{"compound": "AgCu2Al4", "space_group": "I4mm", "method": "PET-MAD-S 1.6 (machine-learned potential)", "bulk elastic modulus [GPa]": 98}
{"compound": "mercury zinc telluride (Hg3Zn2Te5)", "space_group": "Imm2", "method": "Stillinger-Weber (force field)", "bulk elastic modulus [GPa]": 46}
{"compound": "LaBaAsSe", "space_group": "R3m", "method": "r2SCAN", "bulk elastic modulus [GPa]": 51}
{"compound": "Hf7TiMo2Ir6 intermetallic", "space_group": "C2", "method": "MACE-MPA-0 (machine-learned potential)", "bulk elastic modulus [GPa]": 193}
{"compound": "ScRhAu2", "space_group": "I4/mmm", "method": "SevenNet-0 (machine-learned potential)", "remark": "doubtful: it relaxed to a cell whose proportions differ from the given one's by over 8%", "bulk elastic modulus [GPa]": 134}
{"compound": "BaNi2Ga2 intermetallic", "space_group": "I4/mmm", "method": "PET-OMat-S (machine-learned potential)", "bulk elastic modulus [GPa]": 46}
{"compound": "CuBSTe", "space_group": "I2_12_12_1", "method": "r2SCAN", "bulk elastic modulus [GPa]": 88}
{"compound": "TiNb3Ni4 intermetallic", "space_group": "I4mm", "method": "PBEsol", "bulk elastic modulus [GPa]": 199}
{"compound": "magnesium hafnium antimonide (MgHfSb)", "space_group": "P4/nmm", "method": "PBEsol", "bulk elastic modulus [GPa]": 79}
{"compound": "Be2Si2As3P", "space_group": "Pm", "method": "SOGGA11", "bulk elastic modulus [GPa]": 86}
{"compound": "Pb3Hg2Mg2GeAs8", "space_group": "C2", "method": "PET-OMat-S (machine-learned potential)", "bulk elastic modulus [GPa]": 44}
{"compound": "Zr3Fe2Rh intermetallic", "space_group": "P4/mmm", "method": "SevenNet-l3i5 (machine-learned potential)", "bulk elastic modulus [GPa]": 160}
{"compound": "Zn2AlGa2RuSc3", "space_group": "Amm2", "method": "r2SCAN", "bulk elastic modulus [GPa]": 98}
{"compound": "CoPd2Pt2Ni4 intermetallic", "space_group": "Imm2", "method": "PET-OMat-S (machine-learned potential)", "bulk elastic modulus [GPa]": 185}
{"compound": "Zr2Ni2Ag intermetallic", "space_group": "P4/mbm", "method": "SevenNet-l3i5 (machine-learned potential)", "bulk elastic modulus [GPa]": 137}
{"compound": "Cs2SnF6", "space_group": "Fm-3m", "method": "HSE06", "bulk elastic modulus [GPa]": 13}
{"compound": "Sc2ZrCo3 intermetallic", "space_group": "P4/mmm", "method": "MACE-MPA-0 (machine-learned potential)", "bulk elastic modulus [GPa]": 120}
{"compound": "scandium titanium manganese silicide (Sc2TiMnSi2)", "space_group": "P-4m2", "method": "PET-OMat-S (machine-learned potential)", "bulk elastic modulus [GPa]": 102}
{"compound": "MnFe2Co3 intermetallic", "space_group": "P4/mmm", "method": "MEAM (force field)", "bulk elastic modulus [GPa]": 200}
{"compound": "AuPO4", "space_group": "C2/c", "method": "N12", "remark": "doubtful: it relaxed to a cell whose proportions differ from the given one's by over 8%", "bulk elastic modulus [GPa]": 28}
{"compound": "MnNi2Al3 intermetallic", "space_group": "P4/mmm", "method": "PBEsol", "bulk elastic modulus [GPa]": 162}
{"compound": "Pb4SeTe2S", "space_group": "Cmmm", "method": "PBEsol", "bulk elastic modulus [GPa]": 50}
{"compound": "YRhPdZn intermetallic", "space_group": "F-43m", "method": "SevenNet-l3i5 (machine-learned potential)", "bulk elastic modulus [GPa]": 111}
{"compound": "yttrium nickel germanide (YNi6Ge6)", "space_group": "P6/mmm", "method": "PET-OMat-S (machine-learned potential)", "bulk elastic modulus [GPa]": 130}
{"compound": "Sc3RuGa2Al3", "space_group": "P-62m", "method": "PBEsol", "bulk elastic modulus [GPa]": 106}
{"compound": "HfBi3", "space_group": "Cmcm", "method": "PBEsol", "bulk elastic modulus [GPa]": 69}
{"compound": "LaAuIn3 intermetallic", "space_group": "Fmm2", "method": "PET-OMAD-S (machine-learned potential)", "bulk elastic modulus [GPa]": 63}
{"compound": "V3B3C", "space_group": "Cmcm", "method": "PET-OMat-S (machine-learned potential)", "bulk elastic modulus [GPa]": 267}
{"compound": "Fe8Ni intermetallic", "space_group": "I4/mmm", "method": "PBEsol", "bulk elastic modulus [GPa]": 186}
{"compound": "Cu2Cs2SSe", "space_group": "Amm2", "method": "PBEsol", "bulk elastic modulus [GPa]": 17}
{"compound": "lithium tin arsenide (LiSnAs)", "space_group": "R-3m", "method": "vdW-DF-cx", "bulk elastic modulus [GPa]": 44}
{"compound": "ZnGa2S2Se2", "space_group": "P1", "method": "PBEsol", "bulk elastic modulus [GPa]": 46}